Task: estimate the DFT-PBEsol result for tetragonal Rb₂NaBiF₆ in P4/mmm, No. 123.
Answer: mean electron mass 0.54 m_e

Q: What does DFT-PBEsol give for rhombohedral Mg₂LaTaO₆ in R3̄, No. 148 (+2% biaxial strain parallel to (0001))?
A: The mean electron mass is 0.77 m_e.

Task: estimate the GLLB-SC result for cubic potassium hexabromoselenate in Fm3̄m, No. 225 (+1% (001) biaxial strain, out-of-plane dimension fixed).
Answer: mean electron mass 0.39 m_e

Task: estimate the GFN1-xTB (tight binding) result for orthorhombic Ge₅Si in Imm2, No. 44 (+0.75% biaxial strain parallel to (001)) (remark: doubtful: the gap is so narrow that the bands may be inverted).
Answer: mean electron mass 0.32 m_e

Task: estimate the GLLB-SC result for HfZrS4 in P-4m2.
Answer: mean electron mass 0.53 m_e

Task: estimate the mBJ result for tetragonal CdGeO₂ in P4mm, No. 99 (at 1 GPa).
Answer: mean electron mass 0.52 m_e

Task: estimate the DFT-r2SCAN result for marcasite-type RuAs2 in Pnnm (+3% biaxial strain in the (001) plane).
Answer: mean electron mass 0.67 m_e

Task: estimate the DFT-PBEsol result for monoclinic MgHg₃S₄ in Pm, No. 6 (remark: doubtful: the gap is so narrow that the bands may be inverted).
Answer: mean electron mass 0.04 m_e

Task: estimate the WC result for trigonal BaMg₂P₂ in P3̄m1, No. 164 (+1.5% biaxial strain parallel to (0001)).
Answer: mean electron mass 0.38 m_e

Q: What does rev-vdW-DF2 give for rhombohedral SrPbSbI in R3m, No. 160?
A: The mean electron mass is 0.34 m_e.

Task: estimate the DFT (LDA) result for monoclinic Cd₂MnTe₃ in Cm, No. 8 (uniaxial strain ε = +2% along [010]).
Answer: mean electron mass 0.13 m_e

Q: What does PBE+D3(BJ) give for orthorhombic MgZn₃Te₄ in Pmm2, No. 25?
A: The mean electron mass is 0.11 m_e.

Q: What does PBE+D3(BJ) give for monoclinic ZrTiI₈ in C2, No. 5 (remark: doubtful)?
A: The mean electron mass is 3.71 m_e.

Task: estimate the DFT (LDA) result for α-cesium perrhenate in I4₁/amd, No. 141.
Answer: mean electron mass 2.13 m_e

Q: What does GLLB-SC give for tetragonal NaAlTe₂ in I4/mcm, No. 140 (-0.5% biaxial strain parallel to (001))?
A: The mean electron mass is 0.32 m_e.

Q: What does DFT-PBEsol give for tetragonal Cd₃SeTe₂ in I4̄m2, No. 119 (uniaxial strain ε = -3.6% along [100])?
A: The mean electron mass is 0.05 m_e.

Q: What does DFT-PBEsol give for trigonal CdBe₅Se₆ in P3m1, No. 156?
A: The mean electron mass is 0.33 m_e.

Task: estimate the DFT-PBE result for hexagonal RbPb₂PBr₂ in P6̄m2, No. 187 (remark: doubtful: the gap is so narrow that the bands may be inverted).
Answer: mean electron mass 0.17 m_e

Task: estimate the DFT-PBEsol result for a sheet of gallium telluride (+2% in-plane biaxial strain) (remark: doubtful).
Answer: mean electron mass 0.27 m_e

Task: estimate the PBE+D3(BJ) result for rhombohedral Ge₅SiN₈ in R3̄m, No. 166.
Answer: mean electron mass 0.40 m_e

Task: estimate the DFT (LDA) result for rhombohedral Ca₃ZnO₄ in R3̄m, No. 166.
Answer: mean electron mass 0.49 m_e

Task: estimate the GLLB-SC result for tetragonal PbSnO₂ in P4mm, No. 99.
Answer: mean electron mass 0.30 m_e

Task: estimate the DFT-PBE result for monoclinic YScGaN₃ in Cm, No. 8.
Answer: mean electron mass 0.28 m_e

Q: What does DFT-PBEsol give for Pb3Ti2SiO9 in P4/mmm (at 10 GPa)?
A: The mean electron mass is 0.59 m_e.